RPA@r2SCAN predicts that BC2V6 [R-3] has an enthalpy of mixing ΔH_mix from the P-3m1 end members CV2 and BV2 of -4.549 meV atom⁻¹.